Q: What does DFT (r2SCAN) give for Tm7IrS5 (Cmc21, no. 36) (remark: 4f moments left out)?
A: The net magnetic moment is 0.00 μB per atom.

Task: estimate the DFT (r2SCAN) result for TbPdIn (P-62m, no. 189) (remark: 4f moments left out).
Answer: net magnetic moment 0.00 μB per atom

Task: estimate the DFT (r2SCAN) result for Hf7ZrO16 (I-4m2, no. 119).
Answer: net magnetic moment 0.00 μB per atom

Q: What does hybrid DFT (HSE06) give for CuAu-ordered GaAlAs2 (P-4m2, no. 115)?
A: The net magnetic moment is 0.00 μB per atom.

Q: What does DFT (r2SCAN) give for AgCuHgSnSe4 (I-4)?
A: The net magnetic moment is 0.00 μB per atom.

Task: estimate the r²SCAN+rVV10 result for Cd6SiTe8 (F-43m).
Answer: net magnetic moment 0.00 μB per atom

Q: What does DFT (r2SCAN) give for ZnAlAsS (Pmm2, no. 25)?
A: The net magnetic moment is 0.00 μB per atom.

Task: estimate the DFT (r2SCAN) result for Na3GdI2Br4 (C2, no. 5) (remark: the magnetic order is undecided).
Answer: net magnetic moment 0.70 μB per atom

Q: What does DFT (PBEsol) give for Y2Si (Cmcm, no. 63)?
A: The net magnetic moment is 0.00 μB per atom.

Task: estimate the DFT (r2SCAN) result for YCoBN (P4/nmm, no. 129).
Answer: net magnetic moment 0.00 μB per atom

Task: estimate the r²SCAN+D4 result for CuPt2Te6 (P-31m, no. 162).
Answer: net magnetic moment 0.00 μB per atom

Q: What does DFT (r2SCAN) give for InMoO4 (Cmmm) (remark: the magnetic order is undecided)?
A: The net magnetic moment is 0.17 μB per atom.

Q: What does DFT (r2SCAN) give for SrMg3Ga (P21/m, no. 11)?
A: The net magnetic moment is 0.00 μB per atom.

Task: estimate the r²SCAN+rVV10 result for CdZnTeSe (R3m, no. 160).
Answer: net magnetic moment 0.00 μB per atom

Q: What does hybrid DFT (HSE06) give for Ca23PbGe4O32 (Cmmm, no. 65)?
A: The net magnetic moment is 0.00 μB per atom.

Task: estimate the r²SCAN+rVV10 result for Sc2OsSn (P4/mmm, no. 123).
Answer: net magnetic moment 0.00 μB per atom

Task: estimate the DFT (r2SCAN) result for ZrTiC2 (R-3m, no. 166).
Answer: net magnetic moment 0.00 μB per atom

Q: What does DFT (PBEsol) give for MnP-type IrSi (Pnma)?
A: The net magnetic moment is 0.00 μB per atom.

Q: What does hybrid DFT (HSE06) give for Pt8(SO4)7(SeO4) (C2, no. 5)?
A: The net magnetic moment is 0.00 μB per atom.

Q: What does r²SCAN+rVV10 give for Na2CdSe2 (Ibam)?
A: The net magnetic moment is 0.00 μB per atom.

Q: What does HSEsol give for Rb16K7Rh8SnCl48 (Cm) (remark: the magnetic order is undecided)?
A: The net magnetic moment is 0.01 μB per atom.

Task: estimate the DFT (r2SCAN) result for Zr2Cu (C2/m, no. 12).
Answer: net magnetic moment 0.00 μB per atom

Q: What does DFT (r2SCAN) give for LiSn2P3 (Cmc21)?
A: The net magnetic moment is 0.00 μB per atom.

Q: What does DFT (r2SCAN) give for GdNiC2 (Amm2, no. 38)?
A: The net magnetic moment is 0.00 μB per atom.